At the PET-MAD-S 1.6+D3(BJ) (machine-learned potential) level, the chalcopyrite copper aluminum disulfide (110) surface in I4̄2d (5.7 Å film) shows a surface formation energy of 0.77 J m-2.
At the r2SCAN+rVV10 level, an In-for-Si substitution (next to 6 Ni and 3 Pt) in NiPtSi in P31m (1 in 9) shows an average DOS within approximately ±0.4 eV of the Fermi level of 0.352 states/eV per atom.
At the PBE+D3(BJ) level, a sheet of alpha-titanium trichloride (2 layers) shows an E_vac − EF of 5.21 eV.
According to DFT (PBE), the NiCu₅ (001) surface in P2/m (18.7 Å film) has an E_vac − EF of 4.80 eV.
At the PET-OMAD-S (machine-learned potential) level, a Ge-for-P substitution in AlGa₃P₄ in P4̄2m (under +2.4% of biaxial strain in the (001) plane, 1 in 16) shows a substitutional energy of 1.56 eV.
At the PET-OMat-S (machine-learned potential) level, Si7C4Ge3 in R3m shows a compression modulus of 112 GPa.
According to DFT (PBEsol), Ru2NiAl3 in Cmmm (under +0.75% of biaxial strain in the (001) plane) (remark: doubtful) has an average DOS within approximately ±0.4 eV of the Fermi level of 0.325 states/eV per atom.
At the DFT (LDA) level, the (010) surface of monoclinic ZrO2 in P21/c (5.2 Å film) shows an electron affinity χ of 1.86 eV. Measurements on ZrO2 (phase not stated) find an electron affinity of 2.07 eV.